Computed values

## Cd5HgS4Se2 (space group P3m1, trigonal)
HISS results
computed widest gap in the density of states around EF: 1.681 eV
computed HOMO-LUMO gap: 1.681 eV

## Cs2CdGeS2O2 (space group C2)
DFT (PBEsol) results
E_form: -1.19 eV/atom

## Ca2Rh4InSb3 (space group P-4m2, tetragonal), neutral missing antimony atom (v_Sb) (5-fold site), 30-atom simulation cell
BEEF-vdW results
electronic density of states near the Fermi level (within about 0.4 eV): 0.588 states/eV per atom

## stannite CZGeSe, iron substitutional on copper (Fe_Cu), on 1 of 8 sublattice sites
r2SCAN meta-GGA results
energy of substitution: 0.53 eV

## Sr3TaNbO8 (space group R3m, rhombohedral)
DFT (PBEsol) results
remark: doubtful: the cell and its end members may not have kept one structure
mixing energy relative to Sr3Ta2O8 and Sr3Nb2O8 in the R-3m structure: 0.070 meV per atom

## Ag2ZnSnS3Te (space group P1, triclinic), arsenic substitutional on tellurium (As_Te), on 1 of 4 sublattice sites
r2SCAN0 results
remark: doubtful
computed widest gap in the density of states around EF: 1.647 eV
computed HOMO-LUMO gap: 1.647 eV

## FeBi2O6 (space group P42/mnm), Sb substituting for Bi, 1 in 8
DFT (PBEsol) results
cell length a: 4.863 Å
cell length c: 9.699 Å
mean distance between the dopant and its 6 nearest neighbours: 2.039 Å
relative change in volume per atom: -0.749 %

## Nb2MoNi (space group P4/mmm, tetragonal), vanadium substitutional on niobium, on 1 of 16 sublattice sites
HSE06 hybrid DFT results
electronic density of states near the Fermi level (within about 0.4 eV): 0.567 states/eV per atom

## YMo3WCu3O12 (space group R-3, rhombohedral)
HSE06 hybrid DFT results
atomic volume: 11.0 Å³ per atom

## Co2Pt3Cu (space group P4/mmm, tetragonal)
DFT (PBEsol) results
atomic volume: 13.1 Å³ per atom

## CaCo6As4 (space group P-6m2), Pd substituting for Co (11-fold site), 1 in 18
mBEEF results
remark: doubtful: it includes the strain energy of another functional's geometry
energy of substitution: -0.08 eV

## CaCoNiGe2 (space group I-4m2)
MVS results
electronic density of states near the Fermi level (within about 0.2 eV): 0.504 states/eV per atom
spin polarization near the Fermi level: -2.76 %
maximum site-projected spin moment: 1.242 μ_B